First-principles data

| compound | space group | functional | avg. NN distance at the Ni site (10 neighbors) [angstrom] |
|---|---|---|---|
| NiPd3Ge4 (nickel palladium germanide) | Pm, monoclinic | r²SCAN | 2.653 |